Simulation summary

When a surface O atom (bonded to 2 Hf, and to Hf of the adsorbate; 0.2 Å below the adsorbate-free surface's top heavy atom) beside reacted Hf(NMe2)4 (turned into C8H25HfN4 (with H from the slab, on N and O)) on aminated m-HfO$_{2}$(001) with 3.8 bridging NH$_{2}$/nm² and 3.8 bridging OH/nm² (adsorbate coverage of 0.95 per nm²) is calculated with r2SCAN ΔSCF on r2SCAN+rVV10 geometries (remark: its lab check passed, but had no case like this; the surface is metastable, as it has a lower form; other products may be lower), the core-level O 1s binding energy (from the vacuum level of the adsorbate-free surface, calibrated to one measured line) is 534.23 eV, the core-level O 1s binding-energy shift (relative to the substrate's own line) is -0.48 eV, the initial-state part of the O 1s shift (relative to the substrate's own line) is -0.42 eV and the final-state (screening) part of the O 1s shift (relative to the substrate's own line) is -0.06 eV.
When a surface O atom (bonded to Si, and to Si of the adsorbate; 0.4 Å below the adsorbate-free surface's top heavy atom) beside the adsorbed product of the step O-SiHMe(OEt)* + H2O → O-SiHMe(OH)* + EtOH (earlier: SiHMe(OEt)2 binds at O-H and loses OEt as EtOH) on OH-terminated amorphous SiO$_{2}$ (4.1 OH nm⁻²) (adsorbate coverage of 0.69 per nm²) is calculated with r2SCAN ΔSCF on r2SCAN+rVV10 geometries (remark: its lab check passed, but had no case like this; one small patch, and a learned potential made the glass; the surface is metastable, as it has a lower form; the product may have lower forms), the core-level O 1s binding energy (from the vacuum level of the adsorbate-free surface, calibrated to one measured line) is 537.95 eV, the core-level O 1s binding-energy shift (relative to the substrate's own line) is -0.25 eV, the initial-state part of the O 1s shift (relative to the substrate's own line) is -0.35 eV and the final-state (screening) part of the O 1s shift (relative to the substrate's own line) is 0.10 eV.
We ran PBEsol ΔSCF on r2SCAN+rVV10 geometries on a surface O atom (bonded to 3 Ti, and to Hf of the adsorbate; 1.8 Å below the adsorbate-free surface's top heavy atom; one of 2 alike) beside intact adsorbed HfBr4 on hydroxylated anatase TiO$_{2}$ (001) facet with 4.7 singly coordinated OH groups per nm² (adsorbate coverage of 0.78 per nm²) (remark: its lab check passed, but had no case like this; the real surface's full reconstruction is left out) and found that its core-level O 1s binding energy (from the vacuum level of the adsorbate-free surface, calibrated to one measured line) is 535.90 eV and its core-level O 1s binding-energy shift (relative to the substrate's own line) is 0.21 eV.
When a surface O atom (bonded to 4 Zn; 1.7 Å below the adsorbate-free surface's top heavy atom) beside reacted HBr (split into Br (on Zn) and H (on O)) on fluorinated wurtzite-phase ZnO(10$\bar{1}$0) carrying 11.9 F/nm² (adsorbate coverage of 0.75 per nm²) is calculated with r2SCAN ΔSCF on r2SCAN+rVV10 geometries (remark: its lab check passed, but had no case like this; the surface is metastable, as it has a lower form; other products may be lower), the core-level O 1s binding energy (from the vacuum level of the adsorbate-free surface, calibrated to one measured line) is 536.88 eV, the core-level O 1s binding-energy shift (relative to the substrate's own line) is -0.29 eV, the initial-state part of the O 1s shift (relative to the substrate's own line) is -0.59 eV and the final-state (screening) part of the O 1s shift (relative to the substrate's own line) is 0.30 eV.
When an O atom (bonded to C and Al; accepting an H bond from O; one of 3 alike) of intact adsorbed Al(OMe)3 on (0001)-oriented α-Al$_{2}$O$_{3}$ with its surface hydroxylated to 15.3 bridging OH per nm² (adsorbate coverage of 0.73 per nm²) is calculated with PBEsol ΔSCF on r2SCAN+rVV10 geometries (remark: its lab check passed, but had no case like this), the core-level O 1s binding energy (from the vacuum level of the adsorbate-free surface, calibrated to one measured line) is 536.12 eV and the core-level O 1s binding-energy shift (relative to the substrate's own line) is 1.78 eV.